Crystal & System & Functional & Remark & Result \\
\hline
melt-quenched amorphous InGaZnO$_4$ (quench rate 270 K/ps) & O atom (of those within 4 Å) whose 1s level changes most at an O vacancy (charge 0) & HSE06 ΔSCF on r2SCAN geometries & not checked against measurements; a learned potential made the glass; some sites may ionize in a larger cell; some sites aren't minima in HSE06; some sites include a lasting rearrangement of the glass & O 1s core-level shift (CLS) from the mean O 1s binding energy of the defect-free film, averaged over the 3 sites with 2 In and 2 Zn nearest neighbours -0.39 eV; mean shift in O 1s core-electron binding energy (ΔCEBE) across the 4 sites whose first coordination shell is 3 In, measured from the O average in the defect-free film -0.78 eV; O 1s core-level shift (CLS) averaged over the 3 sites with 1 In, 1 Ga and 1 Zn as bonded neighbours, referenced to the mean O binding energy in the defect-free film 0.18 eV \\
SiO$_2$(0001) (α-quartz, 9.7 geminal silanols/nm²) & O atom (bonded to C and Al; accepting an H bond from O) of intact adsorbed AlMe2(OiPr), at a coverage of 0.70/nm² & r2SCAN ΔSCF on r2SCAN+rVV10 geometries & not checked against measurements & ΔE$_B$(O 1s) relative to gas-phase Al(CH3)2(OiPr) (O bonded to C and Al) -0.24 eV; initial-state part of the O 1s shift (relative to O bonded to C and Al in gaseous AlMe2(OiPr)) 0.50 eV; final-state (screening) part of the O 1s shift (relative to O bonded to C and Al in gaseous AlMe2(OiPr)) -0.74 eV \\